compound  case  functional  remark  result
clean Ru(0001) surface  reaction Ru(tmm)(CO)3 → Ru(tmm)(CO)3* (between the inhibitors; Ru(tmm)(CO)3 = tricarbonyl(trimethylenemethane)ruthenium) at a full inhibitor layer of 1,2,4-triazole (bound by triazole → C2H3N3*; 3.8 per nm²), less one molecule per cell,, 1.57 nm² slab cell, gas phase at 10 Pa  transition-state theory on rev-vdW-DF2//r²SCAN+rVV10  not checked against measurements; from a constrained structure, not a true saddle; the inhibitors move aside, over an unknown barrier; the top may be a constrained point on the way into the layer; with estimated vibrations  log10 of the net turnover frequency in s⁻¹ at 150 °C, neglecting competing reactions 1.8; log10 of the net turnover frequency in s⁻¹ at 250 °C, neglecting competing reactions 1.3; log10 of the net turnover frequency in s⁻¹ at 350 °C, neglecting competing reactions 1.0
shorted metal-ferroelectric-metal structure of Pca2_1 Hf₀.₅Zr₀.₅O₂(001) with Mo(110) as top and bottom electrodes  8 cation planes thick, ordered alloy, bcc Mo strained to fit the film, abrupt single-domain model, polarization counted from cubic fluorite, with 1 O removed for each outermost cation at its top interface, polarized away from the top interface  r²SCAN+rVV10  not checked against measurements  polarization along the film normal for the mid-film structure at zero electric field, with respect to cubic fluorite 56.7 μC/cm²; dielectric displacement at the film centre 57.2 μC/cm²; out-of-plane strain at the film center relative to bulk with the same in-plane lattice parameters -0.1 %; average out-of-plane polar displacement of cations relative to anions in the bulk 0.29 angstrom
CCl⁻ formation by electron attachment to gas-phase CHCl with loss of a neutral hydrogen atom  -  CCSD(T)//ωB97X-D3(BJ)  not checked against measurements; a ground state's spin is unsure; spin-contaminated  thermodynamic threshold energy at 0 K 2.13 eV
supported Ir_2 cluster on a graphene sheet  most favorable lying-down configuration  r²SCAN+rVV10  -  minimum Ir–Ir distance within the cluster 2.31 angstrom; shortest adsorbate–C(surface) distance 2.14 angstrom; net Bader charge of the cluster 0.20 e; ms of the cluster (Hirshfeld, net) 1.8 μB; adhesion energy from a single-point free-cluster reference at the supported geometry (positive if bound) 1.25 eV